Calculated properties

At the DFT (r2SCAN) level, Ge incorporated on the In sublattice (Ge_{In}) in bixbyite indium oxide in No. 206 (charge +1, on the In site with 6 O at 2.18 Å, atom: In with 6 O at 2.11 to 2.29 Å, 3.3 Å from the defect) shows an In Bader charge q (ground state) of 1.93 e and a Δq_Bader(In) relative to the pristine bulk of -0.01 e.
At the LAK on r2SCAN geometries level, a Ga atom (bonded to 5 O; 2.04 Å from the defect) at an O vacancy holding one H (charge +1; as H on metal; the missing O was bonded to 2 In and 1 Ga; nearest metals In at 2.0 Å, Ga at 2.0 Å, In at 2.1 Å, Ga at 3.0 Å and In at 3.5 Å) in low-density a-InGaZnO₄ (ρ = 5.24 g/cm³) (remark: such values missed their lab check; a learned potential made the glass; the sign means little, as η is near 1) shows a nuclear quadrupole coupling constant C_Q of ⁷¹Ga of 10.7 MHz.
According to hybrid DFT (HSE06), C on Al's site next to N on O's site in alpha-Al2O3 in R-3c (charge +1, spin 1/2, about C1 symmetry, nucleus: N with 1 C at 1.33 Å and 2 Al at 2.05 to 2.13 Å, part of the defect and with the most spin) (remark: this charge is never the stable one) has a nitrogen-14 hyperfine interaction tensor eigenvalue closest to zero of -2.17 MHz, a ¹⁴N HFC principal value Aii (second largest in magnitude) of -3.36 MHz, a principal ¹⁴N hyperfine coupling constant of largest magnitude of 94.1 MHz and a core-polarization contribution to the ¹⁴N isotropic hyperfine coupling constant of -31.9 MHz.
At the r2SCAN + Boltzmann transport with a constant relaxation time level, LiCu2P2 in I4/mmm (r2SCAN structure) (remark: this method missed its lab check on Hall coefficients for a constant mean free path) shows an initial slope dρ_H/dB of the ordinary Hall resistivity for B ∥ a at 295 K (negative if electron-like) of 2.43 ×10⁻¹⁰ m³/C, a low-field ordinary Hall coefficient RH at 295 K for B ∥ c of 1.43 ×10⁻¹⁰ m³/C and a direction-averaged initial slope dρ_H/dB of the ordinary Hall resistivity at 295 K (negative if electron-like) of 2.10 ×10⁻¹⁰ m³/C.
According to hybrid DFT (HSE06), wurtzite AlN doped with Si (18.8% of cation sites), charge-compensated by cation vacancies (6.25% of cation sites) (zero stress, one Al₃₆Si₉N₄₈ special quasirandom structure (SQS)) has a κ⊥ (static, perpendicular to c, fixed strain) of 7.90 and a clamped static relative permittivity along the c axis of 9.76.
At the LAK on r2SCAN geometries level, a Ga atom (neighbours O at 1.82, 1.84, 1.89 and 1.91 Å; H at 1.79 Å; nearest metal Ga at 3.05 Å; 1.79 Å from the defect) at interstitial H (charge 0; as H on metal; nearest metals Ga at 1.8 Å, Ga at 2.5 Å, Ga at 2.5 Å, Ga at 2.8 Å and Ga at 3.0 Å) in amorphous Ga2O3 (remark: a learned potential made the glass; this form is never the stable one in HSE06) shows a s-orbital spin population in the atom's PAW sphere of -0.011 electrons, an on-site p spin magnetisation within the PAW radius of -0.003 electrons and a local d spin magnetization in the PAW sphere of 0.025 electrons.
According to HSE06-D3(BJ) on r2SCAN+rVV10 geometries, parallel-stacked bilayer WSe₂ along the AbA BcB → AbA CaC sliding path (layers pressed together at 0.5 GPa, registry given from bottom to top, anions as capital letters) (remark: not checked against measurements) has a change in electrostatic potential difference across the slab (vacuum above minus vacuum below) of 102.9 mV and a 2D ferroelectric polarization (half the magnitude of the out-of-plane dipole change per area on switching) of 0.455 pC/m.
According to ωB97M-V//PBE0-D3(BJ), the gas-phase reaction As(vinyl)3 → AsH(vinyl)2 + C2H2 (remark: not checked against measurements) has a single-step enthalpy barrier at 298 K of 345.3 kJ mol⁻¹, a one-step Gibbs energy of the transition state relative to the reactants at 298 K and 1 bar of 348 kJ mol⁻¹, a one-step Gibbs energy of the transition state relative to the reactants at 500 K and 1 bar of 350 kJ mol⁻¹ and a one-step Gibbs energy of the transition state relative to the reactants at 700 K and 1 bar of 352 kJ mol⁻¹.
According to ωB97X-D3(BJ), gaseous SiH(NCO) (name: hydrido(isocyanato)silicon) has a zero-point energy of 0.556 eV, a smallest harmonic wavenumber of 95 cm-1 and a highest vibrational frequency in the harmonic approximation of 2359 cm-1.
According to r2SCAN molecular dynamics, the recoil ejection of Ge from the surface of bare p(2×2)-reconstructed Si₀.₅Ge₀.₅(100) surface with buckled dimers (kick along the outward normal to the Ge atom, which has 2 Ge-Ge and 1 Ge-Si bonds to the surface and is outermost, 1.22 nm² cell at 0 K, one trajectory after a recoil of 7.518 eV) has an atomic-sphere-projected spin magnetic moment of the germanium at 13.26 fs into the trajectory of 0.00 μ_B, an atomic-sphere-projected spin magnetic moment of the germanium at 24.39 fs into the trajectory of 0.00 μ_B, an atomic-sphere-projected spin magnetic moment of the germanium at 39.78 fs into the trajectory of 0.31 μ_B, an atomic-sphere-projected spin magnetic moment of the germanium at 58.18 fs into the trajectory of 0.48 μ_B, an atomic-sphere-projected spin magnetic moment of the germanium at 75.94 fs into the trajectory of 0.55 μ_B and an atomic-sphere-projected spin magnetic moment of the germanium at 99.55 fs into the trajectory of 0.62 μ_B.
According to RPBE, the L12 Al3Sc(111) / 3 atomic planes of Ta-terminated rock-salt TaN(111) / L12 Al3Sc(111) junction (layers given from bottom to top, coincidence supercell of 4:13:4 surface cells, strain ≤ 2.1%, close-packed directions rotated by 14° then 14° from one crystal to the next, both leads in the same orientation) (remark: the same calculation in r2SCAN missed its lab check; an idealized interface) has a work of adhesion between TaN and upper Al₃Sc of 3.02 J/m².
According to DFT (r2SCAN), germanium (Ge) in No. 227 ((111)[-1-12] shear loading, all other σij = 0) has an elastic strain energy per atom at a shear strain of 1.4% of 0.6 meV/atom, an elastic strain energy per atom at a shear strain of 3.5% of 4.1 meV/atom, an elastic strain energy per atom at a shear strain of 7% of 17.1 meV/atom, an elastic strain energy per atom at a shear strain of 10.5% of 38.9 meV/atom, an elastic strain energy per atom at a shear strain of 14% of 69.5 meV/atom and an elastic strain energy per atom at a shear strain of 17.5% of 107.7 meV/atom.
At the rev-vdW-DF2 level, the band of the Si-H stretch of SiH bonded to three Si (one mode per cell) at the reacting site after the step O-H* + HfCl4 → O-HfCl3* + HCl on Si(100)-(2×1) surface made up of H–Si–Si–OH dimers with all OH groups on one side of the row (in-plane cell area of 1.2 nm²) (remark: the product may have lower forms) shows an average bond length for the stretching mode of 1.501 Å.
At the ωB97M-V//ωB97X-D3(BJ) level, gaseous W(O)Me2 (name: dimethyloxotungsten) (remark: not checked against measurements) shows a vertical detachment energy of the anion of 1.12 eV.
At the RPBE on rescaled rev-vdW-DF2 geometries level, Hf in place of one Si atom 1.4 Å below the Si-terminated MnP-type RhSi(011) surface (axes b < a < c) (remark: the same calculation in rev-vdW-DF2 missed its lab check on pure metals; a whole plane shifted sideways, so it may depend on the slab's size) shows an E_sub (Hf replacing Si, solid Hf and Si as references) of 1.05 eV.
At the PBE0-D3(BJ)//ωB97X-D3(BJ) level, the gas-phase dissociative electron attachment e⁻ + Hhfac → CF3C(OH)CHCO + CF3⁻ (parent molecule: hexafluoroacetylacetone (enol)) (remark: not checked against measurements) shows a thermodynamic threshold energy at 0 K of 2.13 eV.
At the LAK on r2SCAN geometries level, an O atom (bonded to 2 In and 2 Zn; 3.82 Å from the defect) at an O vacancy holding one H (charge +1; as H on metal; the missing O was bonded to 1 In, 1 Ga and 1 Zn; nearest metals Ga at 1.8 Å, In at 2.0 Å, Zn at 2.8 Å, In at 3.4 Å and Zn at 3.7 Å) in amorphous In-Ga-Zn-O (In:Ga:Zn = 5:1:6) (remark: such values missed their lab check; a learned potential made the glass) shows a ¹⁷O quadrupole coupling C_Q (eQV_zz/h) of 4.63 MHz.
According to BEEF-vdW on rescaled rev-vdW-DF2 geometries, C in place of one Al atom 5.3 Å below the Al-terminated Al3Ta(110) surface (C relaxes off the site) (remark: the same calculation in rev-vdW-DF2 missed its lab check on pure metals) has an energy cost of replacing one aluminum atom by carbon, relative to gaseous CH₄ less 2 H₂ and to solid aluminum of 4.06 eV.
At the hybrid DFT (HSE06) level, the complex formed by N incorporated on the C sublattice and a vacancy on the C sublattice (N_{C}–V_{C}) in β-silicon carbide (3C, q = 0, S = 1/2, approx. Cs point group) shows a total spin population on the C atoms of 0.35 electrons, a total spin population on the N atoms of -0.01 electrons and a total spin population on the Si atoms of 0.65 electrons.
According to ωB97M-V/C-PCM//B3LYP-D4, the aqueous oxidation of the Si-H bond of Si(OSiH3)(SiH3)2-H (a cluster model of silicon's native oxide) by peracetic acid (3 additional explicit water molecules, 1 M etchant, single-step oxidation, alternative to the lowest pathway found) (remark: this method missed its lab check; probably too high, as this functional overestimates saddles with a long O-O bond) has a largest free energy barrier at 25 °C measured from the reactants or any preceding minimum of 145.6 kJ mol⁻¹.
At the optB88-vdW//rev-vdW-DF2 level, SiN(CH3)2 adsorbed on Si-terminated TiSi(210) (axes b < c < a) (remark: the same calculation in rev-vdW-DF2 missed its lab check) shows a reaction energy of formation from gaseous CH₄, NH₃, SiH₄ and H₂ of 0.72 eV.
According to r2SCAN+rVV10 on rescaled r2SCAN geometries, an O interstitial (Oᵢ) in palladium silicide (Pd₂Si) in No. 189 (P_O₂ = 1 bar, solid solution only, compounds not considered) (remark: not checked against measurements; beyond the dilute limit, so only a formal value) has a log10 of the oxygen solubility (atoms per host atom) at 100 °C of 3.4, a log10 of the oxygen solubility (atoms per host atom) at 400 °C of 0.1 and a log10 of the oxygen solubility (atoms per host atom) at 800 °C of -1.3.
According to PBE0-D3(BJ)//ωB97X-D3(BJ), the metathesis reaction WOCl₄ + SiH₂Cl₂ → WH(O)Cl₃ + SiHCl₃ in the gas phase (remark: not checked against measurements) has a ΔH of reaction at 298 K of -16.1 kJ mol⁻¹.
According to RPBE//rev-vdW-DF2, adsorbed BHOC(CH₃)(CHC(CH₃)(O)) on Cu(111) (remark: the same calculation in rev-vdW-DF2 missed its lab check; some starts fell apart, so it may be short-lived) has a reaction energy of formation from gaseous BH₃, H₂O, CH₄ and H₂ of 6.35 eV.
According to PBE0-D3(BJ), gaseous AlCl(NMe2)2 has an Al-Cl internuclear separation (center-ligand) of 2.104 Å, an Al-N internuclear separation (center-ligand) of 1.765 Å, a q(Al) of the central atom, IAO of 1.14 e and a net atomic charge of the central aluminum atom by Bader partitioning of 2.42 e.
According to r2SCAN+rVV10, an unsupported 3-cation-layer slab model of the rutile (P42/mnm) GeO₂ (001) surface (bare surfaces, constrained to its original symmetry) (remark: not checked against measurements; keeps its phase only while its symmetry is held) has a ⟨M–O⟩ bond length of 2-coordinated surface O atoms of 1.93 Å and an average q_Bader of surface O bound to 2 cations of -1.14 e.
At the B2GP-PLYP-D3(BJ)//ωB97X-D3(BJ) level, the gas-phase dissociative ionization e⁻ + TiCp(OMe)3 → TiCp(OMe)2 + OCH3⁺ (rearranged) + 2 e⁻ (remark: not checked against measurements) shows a thermodynamic threshold energy at 0 K of 10.93 eV.
According to r2SCAN on r2SCAN+rVV10 geometries, a surface Hf atom (bonded to 6 O, and to N of the adsorbate; 1.8 Å below the adsorbate-free surface's top heavy atom; one of 2 alike) beside the adsorbed product of the step O-H* + HfCp(NMe2)3 → O-Hf(C5H5)(NMe2)2* + HNMe2 on monoclinic HfO₂(-111) hydroxylated to 2.3 bridged and 2.3 terminal OH groups/nm² (surface coverage 0.76 nm⁻²) (remark: the product may have lower forms) has a ground-state q_Bader(Hf) of 2.64 e, a Bader charge of Hf with the core hole (hole charge included) of 2.76 e and an initial-state Hf 4f7/2 CLS range over like atoms (max − min) of 0.12 eV.
At the LAK on r2SCAN geometries level, an In atom (neighbours O at 2.11, 2.14, 2.17, 2.17 and 2.30 Å; nearest metal Zn at 3.00 Å; 2.15 Å from the defect) at an O vacancy (charge +2; the missing O was bonded to 4 In; nearest metals In at 2.1 Å, In at 2.2 Å, In at 2.4 Å, In at 2.8 Å and In at 3.6 Å) in amorphous In-Zn mixed oxide with a molar In-to-Zn ratio of 5:1 (remark: such values missed their lab check, which had only other elements; a learned potential made the glass) shows a nuclear quadrupole interaction constant C_Q(¹¹⁵In) of 277 MHz and a quadrupolar asymmetry of 0.65.
According to rev-vdW-DF2, substitutional I at a site 2.1 Å below the Ru(0001) surface (remark: this method missed its lab check on pure metals) has an E_f(I_Ru) vs. HI(g) − 0.5 H₂(g) and solid Ru of 3.65 eV and an energy of segregation from the corresponding site 4.2 Å deep to this site (negative if favorable) of 0.08 eV.
According to r2SCAN+rVV10, 7-ML WS₂ with AbA/BcB/CaC/AbA/BcB/CaC/AbA interlayer registry (stacking notation starts at the bottom, capitals mark anions) (remark: not checked against measurements) has a layer-resolved CBM weight (layer 4, numbered bottom to top) of 0.00 %, a layer-resolved CBM weight (layer 5, numbered bottom to top) of 0.00 %, a layer-resolved CBM weight (layer 6, numbered bottom to top) of 0.00 % and a layer-resolved CBM weight (layer 7, numbered bottom to top) of 0.00 %.
According to one-shot HSE06 on r2SCAN+rVV10 orbitals and geometries, an M-phase (P21/c) ZrO₂ (-111) film with 5 layers of metal ions and vacuum on both sides (H₂O uptake: 5 per 44 Å² per face) (remark: not checked against measurements; some molecules are loosely bound and turn easily; sensitive to the arrangement of H) has an ionisation energy change ΔIE from the bare film (bulk band-edge reference, two-face average) of -1.40 eV.